First-principles data

Hf3N2O3 [Cmc21], neutral N interstitial, 32-atom cell by Hartree-Fock -> calculated widest gap near the Fermi level 10.29 eV, calculated gap between filled and empty levels 10.29 eV